First-principles data

calcium zinc hafnium nitride CaZnHf2N4 (space group P2/m) by r²SCAN → formation enthalpy -1.5 eV atom⁻¹
gallium aluminum boride Ga2AlB3 (space group P-1) by r²SCAN → ρ 4.35 g/cc, energy relative to the most stable decomposition products 89 meV/atom, cohesive energy 4.59 eV atom⁻¹, DOS at EF 0.19 per eV per atom
MgSc2NbO5N (space group P1), (110) surface by r²SCAN → specific surface energy 1.4 J/m²
intermetallic Nb2InSn (space group P4mm) by the learned potential PET-MAD, at its own relaxed structure and not DFT's → equilibrium volume predicted by a machine-learned interatomic potential 20.19 Å³/atom, MLIP formation energy (MLIP-relaxed structures) -0.041 eV atom⁻¹, machine-learned force field energy above the hull of competing phases at MLFF-optimised geometries 137 meV/atom
BaLaNiRuO6 (space group R3) by HSE06 → calculated minimum direct energy gap 2.70 eV
Lu3Mn2Si3 (space group Cmcm) by r²SCAN → magnetization M 0.0 μ_B/atom
Ti4Mn2InSn (space group P-4m2) by r²SCAN → ρ 6.42 g/cc, energy relative to the most stable decomposition products 24 meV/atom, cohesive energy 4.11 eV atom⁻¹, DOS at EF 0.56 per eV per atom
intermetallic MgTi4Fe2 (space group I4/mmm), (110) slab by r²SCAN → work function Φ 4.2 eV
silver scandium sulfide AgScS2 (space group P3m1) by r²SCAN → elastic shear modulus 21 GPa, elastic modulus 56 GPa
yttrium iron osmium boride YFe2OsB2 (space group R-3m) by r²SCAN → ρ 9.34 g/cc, energy relative to the most stable decomposition products 85 meV/atom, cohesive energy 5.99 eV atom⁻¹, DOS at EF 0.36 per eV per atom
magnesium gallium nitride Mg3GaN3 (space group C2/m) by r²SCAN → elastic shear modulus 81 GPa, elastic modulus 201 GPa
Sr6TiRu3TaO18 (space group R3) by HSE06 → calculated bandgap 1.5 eV